Within r²SCAN, Hg substituting for Ag in AgCrP2S6 [P2/c] (1 in 4) (remark: not the ground state; doubtful: it includes the strain energy of another functional's geometry) is found to have a substitution energy of 0.85 eV.
Zn_Mg (14-fold site) in Ca2Mg3Y [P4/mmm] (1 in every 12 substituted) was studied in PET-OMAD-S (machine-learned potential), where its substitution energy equals -0.30 eV.
Within AM05, Pt_Ni in PdNiZn5 [P4/mmm] (1 in every 4 substituted) (remark: doubtful: it includes the strain energy of another functional's geometry) is found to have a substitution energy of -0.57 eV.
Ta_Hf (site 2 of 2) in Hf4GaSnN2 [P-6m2] (1 in every 16 substituted) was studied in optPBE-vdW, where its substitution energy equals 1.14 eV.
Ni_Mn in CsMnF4 [P4/n] (1 in every 4 substituted) was studied in r2SCAN+rVV10, where its substitution energy equals 3.10 eV.
Within HSE06, Ga_Si (site 5 of 5) in triclinic CaSi2O5 (1 in every 8 substituted) is found to have a substitution energy of 5.30 eV.
Within GGA-PBEsol, H_O (next to 2 As and 1 Ru) in RuAsO4 [I4_1md] (1 in every 16 substituted) is found to have a substitution energy of 2.50 eV.
La_Y (next to 7 Pd) in Y4Pd3Cu [Pmm2] (1 in every 16 substituted) was studied in GGA-PBEsol, where its substitution energy equals 0.31 eV.